transition-state theory on HSE06-D3(BJ)//r²SCAN+rVV10 run on methylated amorphous SiO2 (a model of SiOCH), with 2.8 Si-CH3 and 1.4 OH per nm², reaction OH* + triazole → C2H2N3* + H2O (triazole = 1,2,4-triazole), 1.45 nm² cell, gas at 10 Pa (remark: r2SCAN+rVV10 missed its lab check on sticking probabilities; one patch of a glass that a learned potential made; the slab may have a lower form) finished: log10 of the net rate per site in s⁻¹, ignoring competing reactions (150 °C) = -7.7, log10 of the net rate per site in s⁻¹, ignoring competing reactions (250 °C) = -6.4, log10 of the net rate per site in s⁻¹, ignoring competing reactions (350 °C) = -5.5, log10 of the net rate per site in s⁻¹, ignoring competing reactions (450 °C) = -4.9
transition-state theory on optB88-vdW//r²SCAN+rVV10 run on bare Cu(111) surface, reaction ethanedithiol → C2H5S2* + H* (by S-H scission; ethanedithiol = 1,2-ethanedithiol), in-plane cell area 0.88 nm², pressure of the gas 10 Pa (remark: r2SCAN+rVV10 missed its lab check on sticking probabilities; assumes that the H is carried off) finished: log10 of the net rate per site in s⁻¹, ignoring competing reactions (150 °C) = 4.4, log10 of the net rate per site in s⁻¹, ignoring competing reactions (250 °C) = 4.4, log10 of the net rate per site in s⁻¹, ignoring competing reactions (350 °C) = 4.2, log10 of the net rate per site in s⁻¹, ignoring competing reactions (450 °C) = 3.9
transition-state theory on r²SCAN+rVV10 run on pristine TiN(100), reaction HfCl4 → HfCl3* + Cl* at a full inhibitor layer of butanethiol (bound by BuSH → C4H9S* + ½ H2; 5.6 per nm²), in-plane cell area 1.78 nm², pressure of the gas 10 Pa (remark: not checked against measurements; from a constrained structure, not a true saddle; other bonds change too; the inhibitors move aside, over an unknown barrier; the reference layer relaxed to a lower form; the top may be a constrained point on the way into the layer; with estimated vibrations) finished: log10 of the net rate per site in s⁻¹, ignoring competing reactions (150 °C) = -27.4, log10 of the net rate per site in s⁻¹, ignoring competing reactions (250 °C) = -22.4, log10 of the net rate per site in s⁻¹, ignoring competing reactions (350 °C) = -19.0
transition-state theory on optB88-vdW//r²SCAN+rVV10 run on a-Al2O3 (7.2 OH/nm²), reaction [C6H5S]* + MoCl5 → Cl* + [C6H5S]MoCl4 at a full inhibitor layer of benzenethiol (bound by PhSH + OH* → C6H5S* + H2O; 2.7 per nm²), less one molecule per cell,, in-plane cell area 1.11 nm², pressure of the gas 10 Pa (remark: not checked against measurements; an unconfirmed saddle; one patch of a glass that a learned potential made; the slab has a lower form; with estimated vibrations) finished: log10 of the net rate per site in s⁻¹, ignoring competing reactions (250 °C) = 4.1, log10 of the net rate per site in s⁻¹, ignoring competing reactions (400 °C) = 4.1, log10 of the net rate per site in s⁻¹, ignoring competing reactions (550 °C) = 3.9
transition-state theory on r²SCAN+rVV10 run on bare Mo(110) surface, reaction Mo(CO)6 → Mo(CO)5* + CO* at a full inhibitor layer of butanethiol (bound by BuSH → C4H9S* + ½ H2; 5.9 per nm²), less one molecule per cell,, in-plane cell area 1.54 nm², pressure of the gas 10 Pa (remark: not checked against measurements; a higher saddle may lie on the way; from a constrained structure, not a true saddle; the inhibitors move aside, over an unknown barrier; the product can fall back, so it assumes a further step that takes 1 s; with estimated vibrations) finished: log10 of the net rate per site in s⁻¹, ignoring competing reactions (150 °C) = 4.2, log10 of the net rate per site in s⁻¹, ignoring competing reactions (250 °C) = 1.3, log10 of the net rate per site in s⁻¹, ignoring competing reactions (350 °C) = -1.3
transition-state theory on rev-vdW-DF2//r²SCAN+rVV10 run on bare Ru(0001) surface, reaction Ru(EtCp)(dmpd) → C14H19Ru* + H* (by C-H scission; Ru(EtCp)(dmpd) = (2,4-dimethylpentadienyl)(ethylcyclopentadienyl)ruthenium) at a full inhibitor layer of 3-hexyne (bound by hexyne → C6H9* + ½ H2; 3.2 per nm²), less one molecule per cell,, in-plane cell area 1.57 nm², pressure of the gas 10 Pa (remark: not checked against measurements; an unconfirmed saddle; assumes that the H is carried off; with estimated vibrations) finished: log10 of the net rate per site in s⁻¹, ignoring competing reactions (150 °C) = -10.4, log10 of the net rate per site in s⁻¹, ignoring competing reactions (250 °C) = -8.6, log10 of the net rate per site in s⁻¹, ignoring competing reactions (350 °C) = -7.4
transition-state theory on rev-vdW-DF2//r²SCAN+rVV10 run on bare W(110) surface, reaction HfI4 → HfI3* + I* at a full inhibitor layer of acetic acid (bound by AcOH → C2H3O2* + ½ H2; 7.4 per nm²), less one molecule per cell,, in-plane cell area 1.48 nm², pressure of the gas 10 Pa (remark: not checked against measurements; the inhibitors move aside, over an unknown barrier; the product can fall back, so it assumes a further step that takes 1 s; with estimated vibrations) finished: log10 of the net rate per site in s⁻¹, ignoring competing reactions (150 °C) = -28.8, log10 of the net rate per site in s⁻¹, ignoring competing reactions (250 °C) = -26.0, log10 of the net rate per site in s⁻¹, ignoring competing reactions (350 °C) = -24.1
transition-state theory on optB88-vdW//r²SCAN+rVV10 run on a-HfO2 (6.7 OH/nm²), reaction O-H* + MoO2Cl2 → O-MoO2Cl* + HCl at a full inhibitor layer of aniline (bound by aniline + OH* → C6H6N* + H2O; 4.2 per nm²), in-plane cell area 1.19 nm², pressure of the gas 10 Pa (remark: not checked against measurements; an unconfirmed saddle; one patch of a glass that a learned potential made; with estimated vibrations) finished: log10 of the net rate per site in s⁻¹, ignoring competing reactions (250 °C) = -2.4, log10 of the net rate per site in s⁻¹, ignoring competing reactions (400 °C) = -2.3, log10 of the net rate per site in s⁻¹, ignoring competing reactions (550 °C) = -2.2
transition-state theory on optB88-vdW//r²SCAN+rVV10 run on bare C54-TiSi2(001), reaction Hf(NMe2)4 → Hf(NMe2)3* + NMe2* (Hf(NMe2)4 = tetrakis(dimethylamido)hafnium) at a full inhibitor layer of trimethoxy(propyl)silane (bound by Si(nPr)(OMe)3 → SiC5H13O2* + CH3O*; 1.3 per nm²), less one molecule per cell,, 1.57 nm² cell, gas at 10 Pa (remark: not checked against measurements; the product can fall back, so it assumes a further step that takes 1 s; the slab has a lower form; with estimated vibrations) finished: log10 of the net rate per site in s⁻¹, ignoring competing reactions (150 °C) = -1.9, log10 of the net rate per site in s⁻¹, ignoring competing reactions (250 °C) = -1.3, log10 of the net rate per site in s⁻¹, ignoring competing reactions (350 °C) = -0.9
transition-state theory on ωB97M-V//r²SCAN+rVV10 run on a-Si3N4 with an areal density of 4.3 per nm² for NH2 and 4.3 per nm² for NH, reaction [CH3O3S]* + HfCl4 → Cl* + [CH3O3S]HfCl3 at a full inhibitor layer of methanesulfonic acid (bound by MeSO3H + NH2* → CH3SO3* + NH3; 3.4 per nm²), in-plane cell area 1.16 nm², pressure of the gas 10 Pa (remark: not checked against measurements; from a constrained structure, not a true saddle; its edge-sharing tetrahedra may be unusually reactive; one patch of a glass that a learned potential made; the slab has a lower form; with estimated vibrations) finished: log10 of the net rate per site in s⁻¹, ignoring competing reactions (150 °C) = -10.2, log10 of the net rate per site in s⁻¹, ignoring competing reactions (250 °C) = -5.7, log10 of the net rate per site in s⁻¹, ignoring competing reactions (350 °C) = -3.3
transition-state theory on ωB97M-V//r²SCAN+rVV10 run on H-passivated Si(100)-2×1 with each dimer atom bonded to one H, reaction Si-H* + BCl3 → Si-Cl* + BHCl2, in-plane cell area 1.18 nm², pressure of the gas 10 Pa (remark: r2SCAN+rVV10 missed its lab check on sticking probabilities) finished: log10 of the net rate per site in s⁻¹, ignoring competing reactions (150 °C) = -5.1, log10 of the net rate per site in s⁻¹, ignoring competing reactions (250 °C) = -4.1, log10 of the net rate per site in s⁻¹, ignoring competing reactions (350 °C) = -3.3, log10 of the net rate per site in s⁻¹, ignoring competing reactions (450 °C) = -2.8
transition-state theory on HSE06-D3(BJ)//r²SCAN+rVV10 run on wurtzite CoO(0001) with 5.7 bridging OH per nm² (a model of cobalt's native oxide), reaction [C6H6N]* + HfCl4 → Cl* + [C6H6N]HfCl3* at a full inhibitor layer of aniline (bound by aniline + OH* → C6H6N* + H2O; 3.6 per nm²), less one molecule per cell,, 1.40 nm² cell, gas at 10 Pa (remark: not checked against measurements; no saddle was found; the product can fall back, so it assumes a further step that takes 1 s; the products lie above the transition state; with estimated vibrations) finished: log10 of the net rate per site in s⁻¹, ignoring competing reactions (150 °C) = -4.6, log10 of the net rate per site in s⁻¹, ignoring competing reactions (250 °C) = -3.5, log10 of the net rate per site in s⁻¹, ignoring competing reactions (350 °C) = -2.7
transition-state theory on HSE06-D3(BJ)//r²SCAN+rVV10 run on Cu2O(100) with 5.6 bridging OH per nm² (a model of copper's native oxide), reaction Ru(tmm)(CO)3 → Ru(tmm)(CO)2* + CO (Ru(tmm)(CO)3 = tricarbonyl(trimethylenemethane)ruthenium) at a full inhibitor layer of butanethiol (bound by BuSH + OH* → C4H9S* + H2O; 5.6 per nm²), less one molecule per cell,, 1.43 nm² cell, gas at 10 Pa (remark: not checked against measurements; from a constrained structure, not a true saddle; the final products' energy is unknown; with estimated vibrations) finished: log10 of the net rate per site in s⁻¹, ignoring competing reactions (150 °C) = -45.3, log10 of the net rate per site in s⁻¹, ignoring competing reactions (250 °C) = -36.9, log10 of the net rate per site in s⁻¹, ignoring competing reactions (350 °C) = -31.2
transition-state theory on optB88-vdW//r²SCAN+rVV10 run on hydroxylated monoclinic ZrO2(-111), with 4.5 bridging OH per nm², reaction O-[C3H9Si]* + MoCl5 → O-MoCl4* + [C3H9Si]Cl at a full inhibitor layer of (dimethylamino)trimethylsilane (bound by SiMe3(NMe2) + H* → SiC3H9* + C2H7N; 3.0 per nm²), less one molecule per cell,, 1.33 nm² cell, gas at 10 Pa (remark: not checked against measurements; an unconfirmed saddle; other bonds change too; with estimated vibrations) finished: log10 of the net rate per site in s⁻¹, ignoring competing reactions (250 °C) = 1.0, log10 of the net rate per site in s⁻¹, ignoring competing reactions (400 °C) = 3.4, log10 of the net rate per site in s⁻¹, ignoring competing reactions (550 °C) = 3.0